{"formula": "rhombohedral ZnInGaO4", "sg": "R3m, no. 160", "case": "point defect Fe_Ga, ordered structure, charge state +1, 4 unpaired electrons, phonon-carrier scattering neglected, defect concentration 1×10²⁰ cm⁻³, directionally averaged", "xc": "r2SCAN + T-matrix and Boltzmann transport", "remark": "this method missed its lab check on dopants that give free carriers; the defect's scattering is probably a little low; leaves out scattering by the defect's spin or reorientation; the change in the bonds probably reaches beyond the atoms calculated; the real, disordered material conducts heat much less well", "lattice thermal conductivity κ_L at 300 K including only the force-constant perturbation of the defect [W/(m·K)]": 23.8}
{"formula": "HfO2(-111) (monoclinic, hydroxylated, 2.3 terminal OH nm⁻² + 2.3 bridging OH nm⁻²)", "case": "surface O atom (bonded to 2 Hf, and to Hf of the adsorbate; 0.5 Å below the adsorbate-free surface's top heavy atom; one of 2 alike) beside the adsorbed product of the step O-H* + (O)2Hf(NEtMe)2* → (O)3Hf(NEtMe)* + HNEtMe (earlier: Hf(NEtMe)4 binds at O-H and loses NEtMe as HNEtMe, then the grafted group loses NEtMe as HNEtMe to another O-H), surface coverage 0.76 nm⁻²", "xc": "HSE06 ΔSCF on r2SCAN+rVV10 geometries", "remark": "its lab check passed, but had no case like this; the product may have lower forms", "O 1s core-level binding energy (CLBE, from the surface's pre-adsorption vacuum level, aligned to one measured peak) [eV]": 535.56, "O 1s binding energy shift relative to the substrate peak [eV]": 0.36}
{"formula": "scission of surface-bound TiH(NH2)F into surface-bound TiHF and NH2 on the N/Ti termination of TiN(100)", "xc": "optB88-vdW//rev-vdW-DF2", "remark": "this method puts whole depositions too far uphill", "reaction energy with each species adsorbed separately [eV]": 1.39}
{"formula": "Mo at the (11-22)[1-100] symmetric tilt grain boundary of hcp Ru", "case": "areal solute density 1/0.95 nm⁻²", "xc": "PBEsol", "remark": "only its sign in r2SCAN was checked against measurements", "Rice-Wang change in work of separation per solute atom, solute at its most stable site on either fracture surface (negative if embrittling) [eV]": -0.11}
{"formula": "RhSi", "sg": "Pnma", "case": "H migration by the interstitial mechanism, no tunneling, in the slowest direction, nearly isotropic", "xc": "PBEsol + harmonic transition-state theory on rescaled r2SCAN geometries and vibrations", "remark": "not checked against measurements", "common logarithm of the diffusion constant in m² s⁻¹ at 100 °C": -13.9, "common logarithm of the diffusion constant in m² s⁻¹ at 400 °C": -10.3, "common logarithm of the diffusion constant in m² s⁻¹ at 800 °C": -8.7, "activation energy for diffusion from the Arrhenius slope at 400 °C [eV]": 0.58, "log10 D_0 (D_0 in m²/s, T = 400 °C)": -5.9}
{"formula": "amorphous In-Ga-Zn oxide (In:Ga:Zn = 3:1:2)", "case": "O atom (bonded to 3 In and 1 Zn at 1.92 to 2.28 Å), defect-free, quenched sample 1", "xc": "LAK on r2SCAN geometries", "remark": "such values missed their lab check; a learned potential made the glass", "¹⁷O quadrupole coupling C_Q (eQV_zz/h) [MHz]": -1.63}
{"formula": "clean Ta(110)", "case": "ordered monolayer of the thiol C4H10S (R-SH → RS* + ½ H2, R = butyl), packing density 4.35 molecules/nm², 1 per supercell", "xc": "rev-vdW-DF2", "remark": "this kind of calculation missed its lab check; such tilts were far too large", "tilt angle of the tails relative to the surface normal [°]": 42}
{"formula": "amorphous SiO2 with 4.1 OH per nm²", "case": "band of the Hf-N stretch of N bonded to two C and Hf (mixed with the rock of CH3 bonded to C; 2 modes per cell) at the reacting site after the step O-H* + O-Hf(NEtMe)3* → (O)2Hf(NEtMe)2* + HNEtMe (earlier: Hf(NEtMe)4 binds at O-H and loses NEtMe as HNEtMe), 1.5 nm² cell", "xc": "rev-vdW-DF2", "remark": "not checked against measurements; one small patch, and a learned potential made the glass; the product may have lower forms", "infrared intensity per cell for polarization perpendicular to the surface [km/mol]": 9.9}